{"compound": "monoclinic Ag5Sn", "space_group": "#5", "system": "(100)-plane biaxial strain: -3%", "method": "r²SCAN", "theoretical band-gap energy [eV]": 0.00}
{"compound": "monoclinic CsKBe2Br6", "space_group": "#8", "system": "(100)-plane biaxial strain: -1.5%", "method": "r²SCAN", "lattice parameter a [Å]": 14.29, "lattice parameter b [Å]": 7.310, "c lattice constant [Å]": 6.075, "mass density [g/cm3]": 3.505, "average distance from each atom to its closest neighbor [Å]": 2.421, "shortest bond length from Br to its first coordination sphere [Å]": 2.142}
{"compound": "trigonal WHfTiO6", "space_group": "#149", "method": "PET-OMat-S (machine-learned potential)", "lowest q = 0 optical phonon frequency ν_opt (minus sign if imaginary) [cm-1]": 60.35}
{"compound": "trigonal MgPb2Se3", "space_group": "#164", "system": "(0001)-plane biaxial strain: +2.4%", "method": "GGA-PBEsol", "theoretical band-gap energy [eV]": 0.34}